## gas-phase ligand-exchange reaction MoH2Cl3 + BH3 → MoH3Cl2 + BH2Cl
ωB97X-D3(BJ) results
internuclear separation of the reacting Mo–Cl bond in the first reactant: 2.25 angstrom
BO_Mayer(Mo–Cl) of the reacting bond in reactant 1: 1.08
Hirshfeld atomic charge on molybdenum in reactant 1: 0.56 e
B–H bond length (reacting bond, second reactant): 1.20 angstrom
second-reactant Mayer bond order for the B–H bond that undergoes reaction: 0.98
Hirshfeld charge on B in the second reactant: 0.18 e

## bimolecular gas-phase insertion step SiHCl + MoCl5 → Mo(SiHCl2)Cl4
ωB97X-D3(BJ) results
internuclear separation of the reacting Mo–Cl bond in the first reactant: 2.28 angstrom
BO_Mayer(Mo–Cl) of the reacting bond in reactant 1: 1.13
Hirshfeld atomic charge on molybdenum in reactant 1: 0.65 e

## transition state of the gas-phase abstraction Mo((CH3)3CN)2Cl2 + SiCl3 → Mo((CH3)3CN)2Cl + SiCl4, doublet PES
ωB97X-D3(BJ) results
Mo-Cl distance (breaking bond): 2.43 angstrom
Mayer bond order for the Mo-Cl bond being cleaved: 0.60
length of the forming Si–Cl bond: 2.36 angstrom
BO_Mayer(Si–Cl) of the forming bond: 0.60